First-principles data

Ti<sub>3</sub>SiC<sub>2</sub> (#194), vacancy-mediated Mn diffusion, on Si's site, paired with a vacancy of Si
functional: RPBE on r2SCAN geometries
magnetic moment of Mn (in the lowest state): 3.03 μB

Hf (#194), interstitial Mn (Mn<sub>i</sub>) diffusion
functional: DFT (r2SCAN)
magnetic moment of Mn (in the lowest state): 0 μB
relaxation volume (in the lowest state): 15.1 Å³
shortest Mn-Hf distance (in the lowest state): 2.40 Å

VN (P-6m2), Mn on V's site
functional: PBEsol on r2SCAN geometries
magnetic moment of Mn: 0 μB